Tm8CAs6 (space group Fm-3m, no. 225); r²SCAN; shear modulus: 57 GPa; Young's modulus: 140 GPa
TaAg3Se4 (space group P-43m, no. 215); r2SCAN+rVV10; shear modulus: 9 GPa; Young's modulus: 25 GPa
WTa (space group P4/nmm, no. 129); r²SCAN; shear modulus: 102 GPa; Young's modulus: 270 GPa
wurtzite-derived orthorhombic SnZnN2 (space group Pna2_1, no. 33); r²SCAN; shear modulus: 70 GPa; Young's modulus: 183 GPa
BeZnO2 (space group P4_12_12, no. 92); r²SCAN; shear modulus: 73 GPa; Young's modulus: 192 GPa
MnCaPH (space group P4/nmm, no. 129); r²SCAN; shear modulus: 42 GPa; Young's modulus: 100 GPa
TiHfCu3LiO6 (space group C2, no. 5); r2SCAN+U; shear modulus: 41 GPa; Young's modulus: 111 GPa
K2Ni2O3 (space group I213); r2SCAN+U; shear modulus: 6 GPa; Young's modulus: 16 GPa
NaLaRh2O6 (space group Pmn21); r²SCAN; shear modulus: 68 GPa; Young's modulus: 181 GPa
Sn2LaPbSiP3S12 (space group P1, no. 1); r²SCAN; shear modulus: 17 GPa; Young's modulus: 41 GPa
TiMg4O5 (space group P2/c, no. 13); r2SCAN+U; shear modulus: 132 GPa; Young's modulus: 314 GPa
Mo3NaO8 (space group Amm2, no. 38); r²SCAN; shear modulus: 90 GPa; Young's modulus: 235 GPa
DyCsSb2Te5 (space group Pnma, no. 62); r2SCAN+rVV10; shear modulus: 14 GPa
Al2In2ZnHg3Cs4Te12 (space group C2/c, no. 15); r²SCAN; shear modulus: 9 GPa; Young's modulus: 23 GPa
SnPrKTe3 (space group P3m1, no. 156); r2SCAN+rVV10; shear modulus: 18 GPa; Young's modulus: 46 GPa
ordered Sn0.5Ge0.5Te (space group Cm, no. 8); r2SCAN+rVV10; shear modulus: 25 GPa; Young's modulus: 60 GPa